Calculated properties

Neutral $\mathrm{Al_{i}}$ in orthorhombic aluminum antimonide (AlSb) [#36] (32-atom supercell at -1% equibiaxial strain parallel to (10$\bar{1}$0), Sb-rich growth conditions) was studied in rSCAN (remark: doubtful: it includes the strain energy of another functional's geometry), where its defect formation energy equals 3.10 eV. Within LAK, neutral $\mathrm{B_{i}}$ in tetragonal zirconium silicon sulfide (ZrSiS) [#129] (supercell size: 24 atoms, reference: pure elements) (remark: doubtful: it includes the strain energy of another functional's geometry) is found to have a defect formation energy of 3.90 eV. A neutral In vacancy (site 1 of 2) in In2GaSb3 [P3m1] (24-atom cell, from the pure elements) was studied in r2SCAN+D4 (remark: doubtful: it includes the strain energy of another functional's geometry), where its defect formation energy equals 2.79 eV. Neutral $\mathrm{F_{i}}$ in theta-aluminum oxide (Al-rich limit, 30-atom supercell) was studied in r2SCAN+D3(BJ)-ATM (remark: doubtful: it includes the strain energy of another functional's geometry), where its defect formation energy equals 0.81 eV. Neutral $\mathrm{V_{Cd}}$ (site 1 of 2) in monoclinic Cd$_{2}$MgO$_{6}$Zn$_{3}$ [#8] (supercell size: 36 atoms, reference: pure elements) was studied in PBE+D3(BJ) (remark: doubtful: it includes the strain energy of another functional's geometry), where its defect formation energy equals 4.65 eV. Within DFT (PBE), neutral $\mathrm{V_{Ba}}$ (site 1 of 2) in trigonal Ba$_{3}$O$_{9}$TaTi$_{2}$ [#164] (supercell size: 30 atoms, reference: pure elements) is found to have a defect formation energy of 3.57 eV. In the lab, Ir (Fm-3m) shows a vacancy formation energy of 1.97 eV. Neutral $\mathrm{V_{Ir}}$ in fcc iridium (supercell size: 27 atoms, reference: pure elements) was studied in GFN1-xTB (tight binding), where its defect formation energy equals -0.53 eV. Within r2SCAN+rVV10, a neutral Al-on-In antisite in ScGaAlInO6 [R3] (40-atom cell, from the pure elements) is found to have a defect formation energy of -3.10 eV. Neutral $\mathrm{Si_{Ge}}$ in hexagonal Ge$_{3}$N$_{8}$Si$_{3}$ [#174] (supercell size: 28 atoms, reference: pure elements) was studied in PET-OMat-S (machine-learned potential), where its defect formation energy equals -2.43 eV. A neutral Pd-on-Au antisite in Pd2Au [Immm] (27-atom cell, Au-rich) was studied in rev-vdW-DF2 (remark: doubtful: it includes the strain energy of another functional's geometry), where its defect formation energy equals 0.12 eV. Neutral $\mathrm{Li_{i}}$ in trigonal Al$_{3}$As$_{2}$P [#156] (supercell size: 24 atoms, reference: pure elements) was studied in PBEsol+D3(BJ) (remark: doubtful: it includes the strain energy of another functional's geometry), where its defect formation energy equals 0.14 eV. Within MACE-MPA-0 (machine-learned potential), neutral $\mathrm{V_{Si}}$ (next to 3 Si and 1 Sn) in rhombohedral Si$_{3}$Sn [#160] (Si-rich limit, 28-atom supercell) is found to have a defect formation energy of 1.38 eV. Within PET-OMat-S+D3(BJ) (machine-learned potential), a neutral As vacancy (site 5 of 6) in GaAlAs2 [P3m1] (36-atom cell, from the pure elements) is found to have a defect formation energy of 2.99 eV. Within DFT (PBEsol), neutral $\mathrm{P_{In}}$ (site 2 of 2) in monoclinic Al$_{2}$GaIn$_{2}$P$_{5}$ [#8] (supercell size: 30 atoms, reference: pure elements) is found to have a defect formation energy of 2.06 eV. Within MACE-MPA-0+D3(BJ) (machine-learned potential), neutral $\mathrm{Fe_{Si}}$ in rhombohedral Fe$_{4}$GeSi$_{3}$ [#146] (supercell size: 32 atoms, reference: pure elements) is found to have a defect formation energy of 1.92 eV. Neutral $\mathrm{V_{O}}$ in delafossite copper scandium oxide [#166] (supercell size: 28 atoms, reference: pure elements) was studied in DFT (PBEsol), where its defect formation energy equals 5.35 eV.